[DFT (PBEsol)] In2GaSb2Bi [Imm2], (010) surface plane, film thickness 9.2 Å: surface energy σ = 0.4 J m⁻²